DFT results

With DFT-PBE, we obtain for ZnSiN$_{2}$ [P3m1, #156] a bulk modulus K of 167 GPa.